DFT results

compound & functional & remark & result \\
\hline
a-HfO$_{2}$–ZrO$_{2}$–MgO (64 mol% HfO$_{2}$, 24 mol% ZrO$_{2}$, 12 mol% MgO) & r2SCAN+rVV10 & a learned potential made the glass & density (d) 7.996 g cm⁻³; E 150 GPa; mean number of nearest neighbours around a cation 6.22; mean nearest-neighbour bond distance 2.107 Å; formation energy -3.65 eV atom⁻¹ \\
a-Al$_{0.74}$Sc$_{0.19}$Zr$_{0.07}$O$_{0.8}$N$_{0.49}$ & r2SCAN with HSE06's shift & a learned potential made the glass & theoretical Tauc gap energy E$_{T}$ 4.21 eV; RI at 633 nm 2.016 \\
amorphous Si54Mg27B10Ca9 oxynitride with 23% N & r²SCAN & a learned potential made the glass & static dielectric constant 7.72 \\
a-ZnO-In$_{2}$O$_{3}$ (26.6 mol% In$_{2}$O$_{3}$, balance ZnO) & r2SCAN+rVV10 & a learned potential made the glass & density (d) 6.276 g cm⁻³; E 102 GPa; mean number of nearest neighbours around a cation 4.72; mean nearest-neighbour bond distance 2.067 Å; formation energy -1.64 eV atom⁻¹ \\
a-Se$_{48}$As$_{37}$In$_{15}$ & r2SCAN with HSE06's shift & a learned potential made the glass; this method failed a lab check: Tauc gap, between like materials & theoretical Tauc gap energy E$_{T}$ 1.24 eV \\
a-HfO$_{2}$–Al$_{2}$O$_{3}$–La$_{2}$O$_{3}$–SiO$_{2}$ (60.9 mol% HfO$_{2}$, 29.1 mol% Al$_{2}$O$_{3}$, 3.3 mol% La$_{2}$O$_{3}$, 6.6 mol% SiO$_{2}$) & r2SCAN+rVV10 & a learned potential made the glass & density (d) 6.616 g cm⁻³; E 146 GPa; mean number of nearest neighbours around a cation 5.52; mean nearest-neighbour bond distance 2.007 Å; formation energy -3.49 eV atom⁻¹ \\
a-B$_{53}$C$_{20}$Si$_{20}$O$_{7}$ (density 2.024 g/cm³) & r2SCAN+rVV10 & a learned potential made the glass & E 133 GPa; mean nearest-neighbour bond distance 1.798 Å; formation energy 0.0807 eV atom⁻¹; pressure -3.9 GPa \\
a-HfO$_{2}$–Ta$_{2}$O$_{5}$–TiO$_{2}$ (66.7 mol% HfO$_{2}$, 19 mol% Ta$_{2}$O$_{5}$, 14.3 mol% TiO$_{2}$) & r2SCAN+rVV10 & a learned potential made the glass & density (d) 8.272 g cm⁻³; E 125 GPa; mean number of nearest neighbours around a cation 6.13; mean nearest-neighbour bond distance 2.049 Å; formation energy -3.42 eV atom⁻¹ \\